| formula | symmetry | case | method | remark | result |
|---|---|---|---|---|---|
| W5Mo4 | I4/mmm | -2% biaxial strain in the (100) plane | hybrid DFT (HSE06) | - | volume 15.2 Å³ per atom |
| HfTiCN | I41md | - | BLYP | - | density of states within about 0.2 eV of the Fermi level 0.308 states/eV per atom |
| AsBiSb2Y4 | Cmmm | ε_biax = -1.2% in the (001) plane | MACE-MPA-0 (machine-learned potential) | - | lowest optical phonon at the zone centre (negative if imaginary) 55.59 cm⁻¹ |
| SiSn | Cm | at 3 GPa | GFN1-xTB (tight binding) | doubtful: this method may have relaxed the cell to another structure than the given one; without LO-TO splitting | highest zone-center phonon 510 cm⁻¹ |